{"compound": "N2S3O5", "space_group": "P2_1/c, no. 14", "method": "r2SCAN+rVV10", "average N Bader charge [e]": -1.54, "average S Bader charge [e]": 3.21, "average O Bader charge [e]": -1.31}
{"compound": "MgF2·2H2O", "space_group": "C2/m", "method": "r2SCAN+rVV10", "average Mg Bader charge [e]": 1.79, "average O Bader charge [e]": -1.31, "average H Bader charge [e]": 0.65, "average F Bader charge [e]": -0.88}
{"compound": "SrAgAl2Si", "space_group": "Imm2", "method": "r²SCAN", "average Sr Bader charge [e]": 1.34, "average Ag Bader charge [e]": -0.95, "average Al Bader charge [e]": 0.71, "average Si Bader charge [e]": -1.82}
{"compound": "SrCaAuZn", "space_group": "Amm2, no. 38", "method": "r²SCAN", "average Sr Bader charge [e]": 1.30, "average Ca Bader charge [e]": 1.33, "average Au Bader charge [e]": -1.70, "average Zn Bader charge [e]": -0.93}